- tetragonal Sr2Pb2MgO7 in P-421m, non-spin-polarized: r2SCAN meta-GGA ΔHf -1.93 eV/atom
- rhombohedral SrPaCu10 in R3m: r2SCAN meta-GGA ΔHf 0.01 eV/atom
- monoclinic HgPt2I6 in P21/c: r²SCAN+rVV10 ΔHf -0.18 eV/atom
- CsK2Lu3O6 in C2/m: HSE06 hybrid DFT ΔHf -2.76 eV/atom
- trigonal Na2NiF6 in P321: r²SCAN+U ΔHf -2.32 eV/atom
- monoclinic Mg3GaBN4 in P2/m: DFT (PBE) ΔHf -0.77 eV/atom
- rhombohedral K2Sc2GeS5 in R3m: r²SCAN+rVV10 ΔHf -1.67 eV/atom
- cubic BaPtGa in P213: r2SCAN meta-GGA ΔHf -0.92 eV/atom
- monoclinic Sr3BrCl2F3 in C2/m: DFT (PBE) ΔHf -3.19 eV/atom
- tetragonal Mn2TlSbTe in P4/nmm: r2SCAN meta-GGA ΔHf -0.32 eV/atom
- orthorhombic CsLiMgSn in Pmn21: r2SCAN meta-GGA ΔHf -0.32 eV/atom
- Na2SiN2 in Ibam: HSE06 hybrid DFT ΔHf -0.65 eV/atom
- tetragonal HfTa3Te2 in P4mm: r²SCAN+rVV10 ΔHf -0.38 eV/atom
- Ba2Sn in Fm-3m: r²SCAN+rVV10 ΔHf -0.72 eV/atom
- orthorhombic ScPt2Ge in Cmcm: r2SCAN meta-GGA ΔHf -1.04 eV/atom
- monoclinic Rb3AlO3 in C2/m: DFT (PBE) ΔHf -1.88 eV/atom